First-principles data

## LiFeS2O8 (space group C2/m), -1.5% biaxial strain in the (100) plane
PBEsol results
total magnetic moment per atom: 0.42 Bohr magnetons per atom

## Co2CuAl3 (space group C2/m)
PBEsol results
total magnetic moment per atom: 0.17 Bohr magnetons per atom

## BaVO2S (space group Pmm2), +2.25% uniaxial strain along [010]
PBE results
total magnetic moment per atom: 0.20 Bohr magnetons per atom

## LuCoMnO4 (space group R3m), -1.5% biaxial strain in the (0001) plane
WC results
total magnetic moment per atom: 0.97 Bohr magnetons per atom